Calculated properties

compound; space group; system; functional; remark; result
CoCu; P-3m1; (10-10) surface, 6.5 Å film; DFT (PBE); -; "density of states within about 0.2 eV of the Fermi level 0.818 states/eV per atom; spin polarisation near the Fermi level -60.18 %; largest spin moment on one atom 1.846 μB"
B27 titanium monosilicide(001) surface; -; 9.9 Å slab; DFT (PBEsol); -; density of states within about 0.2 eV of the Fermi level 0.845 states/eV per atom
HfN3Ti2(001) surface; Immm; 18.5 Å slab; DFT (PBE); -; density of states within about 0.2 eV of the Fermi level 0.427 states/eV per atom
C3Nb2Ta(001) surface; I4/mmm; 20.0 Å slab; DFT (r2SCAN); -; density of states within about 0.2 eV of the Fermi level 0.300 states/eV per atom
LiPd2Sb(110) surface; Fm-3m; 4.5 Å slab; DFT (PBE); -; density of states within about 0.2 eV of the Fermi level 0.491 states/eV per atom
C54 TiGe2; Fddd; (100) surface, 3.7 Å film; r2SCAN+D3(BJ)-ATM; -; density of states within about 0.2 eV of the Fermi level 0.597 states/eV per atom
PdAuSn8; C222; (100) surface, 9.9 Å film; DFT (PBE); -; density of states within about 0.2 eV of the Fermi level 0.473 states/eV per atom
GePb2(100) surface; I-4m2; 9.3 Å slab; PW91; doubtful; density of states within about 0.2 eV of the Fermi level 0.464 states/eV per atom
hcp zinc; P63/mmc; -; DFT (PBE); -; "density of states within about 0.2 eV of the Fermi level 0.195 states/eV per atom; mean Fermi velocity 14.62 10⁵ m/s"
fluorite-type lanthanum dihydride(311) surface; Fm-3m; 10.1 Å slab; WC; -; density of states within about 0.2 eV of the Fermi level 0.349 states/eV per atom
Ge2Si2TaW; -; thin (100)-oriented layer, ~8 Å thick, indexed on the ordered crystal's axes, outermost Ge replaced by Sn; DFT (PBE); -; density of states within about 0.2 eV of the Fermi level 0.578 states/eV per atom
Al2Cu3Ni3; R-3m; -; DFT (PBE); -; density of states within about 0.2 eV of the Fermi level 0.522 states/eV per atom
TaRu; R-3m; (11-20) surface, 7.3 Å film; DFT (LDA); -; density of states within about 0.2 eV of the Fermi level 1.215 states/eV per atom
NbNi3; Pmmn; -; r2SCAN+rVV10; -; density of states within about 0.2 eV of the Fermi level 0.624 states/eV per atom
Co2NiSi6(10-10) surface; P-3m1; 6.5 Å slab; DFT (PBE); -; density of states within about 0.2 eV of the Fermi level 0.489 states/eV per atom
MoSi6W2(100) surface; C2/m; 5.9 Å slab; DFT (PBE); -; density of states within about 0.2 eV of the Fermi level 0.491 states/eV per atom
B32 LiZn(111) surface; -; 3.6 Å slab; DFT (PBE); -; density of states within about 0.2 eV of the Fermi level 0.505 states/eV per atom
IrMoO5; Amm2; -; SCAN; -; density of states within about 0.2 eV of the Fermi level 0.237 states/eV per atom
γ-CuTi(001) surface; -; 17.5 Å slab; DFT (LDA); -; density of states within about 0.2 eV of the Fermi level 0.976 states/eV per atom
ReS4W; Cm; ultrathin sheet, 1 monolayer; DFT (LDA); -; density of states within about 0.2 eV of the Fermi level 0.487 states/eV per atom
1H-AlCaSi(11-20) surface; -; 6.3 Å slab; DFT (PBEsol); -; density of states within about 0.2 eV of the Fermi level 0.531 states/eV per atom
GePd2Si(100) surface; Pmn21; 3.5 Å slab; DFT (r2SCAN); -; density of states within about 0.2 eV of the Fermi level 0.411 states/eV per atom
L11 CuNi(10-10) surface; -; 4.3 Å slab; PW91; -; "density of states within about 0.2 eV of the Fermi level 1.095 states/eV per atom; spin polarisation near the Fermi level -61.60 %; largest spin moment on one atom 0.633 μB"
InSbTe3; R3m; ultrathin sheet, N = 3 layers; PBE+D3(BJ); doubtful; density of states within about 0.2 eV of the Fermi level 0.150 states/eV per atom